r2SCAN gives WMnP in Pnma an rms group velocity of electrons at the Fermi energy of 2.95 10⁵ m/s.
r2SCAN+rVV10 gives PtTl2Se in I4/mcm an E_form of 0.0 eV/atom.
r2SCAN predicts that NaTlBi2Se4 in R-3m has an average volume per atom of 29 Å³ per atom.
HSE06 with spin-orbit coupling gives SrCd2As2 in P-3m1 a ΔEg (smallest vertical gap minus band gap, HSE06 with SOC) of 0.00 eV and a HSE06 energy gap without minus with spin-orbit interaction of 0.11 eV.
HSE06 predicts that scheelite-type CaZnF4 has a calculated smallest direct gap of 7.76 eV.
r2SCAN+rVV10 gives LuOBr in P4/nmm a ρ of 7.74 g/cm³ and a cohesive energy of 6.15 eV/atom.
r2SCAN gives Nb2VN3 in P-6m2 an E_form of -1.3 eV/atom.
r2SCAN gives MoN2 in P63/mmc a ρ of 7.23 g/cm³ and an energy above the lowest-energy combination of other phases of 36 meV atom⁻¹.
r2SCAN gives Sr2Cu2HfS5 in C2/m a ρ of 5.16 g/cm³, an energy above the lowest-energy combination of other phases of -25 meV atom⁻¹ and a cohesive energy of 4.89 eV/atom.
r2SCAN gives Li4Pd2HF in P-6m2 an E_form of -1.1 eV/atom.
r2SCAN predicts that Sc2GeTe in R-3m has a r2SCAN square-wire resistivity ρ (w = 8 nm, T = 300 K) of 93.0 μΩ cm.
r2SCAN with independent particles and HSE06's gap, where absorption reaches 1 per μm gives ordered Cs0.5Rb0.5Br3 in P2_1 a threshold energy hν for an absorption coefficient of 1 per micron of 3.08 eV.
DD-RSH-CAM with spin-orbit coupling predicts that LiSrAs in Pnma has a calculated bandgap difference (lowest direct − fundamental, DD-RSH-CAM) of 0.00 eV.
PBE gives LuCoP in P-6m2 a highest magnetic moment on any atom of 0.11 Bohr magnetons, a μ0M of 0.00 T, a magnitude of the spin polarisation of the Fermi-level density of states of 0.0 % and a FM stabilisation energy against the most favourable competing order of 1 meV per magnetic atom.
HSE06 predicts that Rb2PbCr2O8 in R-3m has a calculated smallest direct gap of 3.80 eV.
r2SCAN+rVV10 gives Zr4P3Te2 in R-3m a plasma frequency spread Δωp (max − min) of 0.83 eV.
r2SCAN predicts that LiFeSi in P2_1/m has an E_form of -0.1 eV/atom.
r2SCAN gives Cs6KAgO2 in P-6m2 an average volume per atom of 53 Å³ per atom.
r2SCAN+rVV10 gives wurtzite InAs in P63mc a DOS effective mass of electrons mde of 0.02 m_0, an electron effective mass in the lightest direction of 0.02 m_0, a heaviest principal electron mass of 0.03 m_0, a splitting between the lowest and next conduction bands at the conduction band minimum of 0.85 eV, a m*_DOS,h of 0.98 m_0 and a smallest principal effective mass of holes of 0.57 m_0. Measurements on InAs (F-43m) find an electron mass of 0.023 m_e (bulk). Measurements on InAs (zincblende, F-43m) find a hole mass of 0.41 m_e (300 K).
r2SCAN gives SrRu2Sb2 in I4/mmm an average volume per atom of 23 Å³ per atom.
r2SCAN+rVV10, from the optical spectrum predicts that Cu2Te2I in Immm (wavelength: 1500, thickness: 10) has an ωp,intra of 5.54 eV.
r2SCAN+rVV10 predicts that HfSiTe4 in C2/m has a calculated Kane energy EP of the lowest direct interband transition of 0.00 eV and a calculated absorption onset relative to the band gap of 0.23 eV.
HSE06 gives HfSeS2 in P21/m a calculated band gap of 1.3 eV.
r2SCAN gives PbTeO3 in P2_1/c (remark: without LO-TO splitting) a highest phonon wavenumber at q = 0 (without LO–TO splitting) of 745 cm-1.